Computed values

wurtzite silicon carbide, wurtzite input cell / GGA-PBE (remark: doubtful: it includes the strain energy of another functional's geometry) / energy relative to the R3m structure 3.48 meV/atom